DFT (r2SCAN) gives an O atom (bonded to 2 Ga and 1 Zn; 3.29 Å from the defect) at an O vacancy (charge +2; the missing O was bonded to 2 Ga and 1 Zn; nearest metals Zn at 2.7 Å, Ga at 2.7 Å, Ga at 3.1 Å, Zn at 3.7 Å and Ga at 3.8 Å) in amorphous GaZnO_x (Ga/Zn = 1/1) (remark: such values missed their lab check; a learned potential made the glass) a nuclear quadrupole coupling constant C_Q of ¹⁷O of 6.37 MHz and an EFG asymmetry parameter η of 0.23.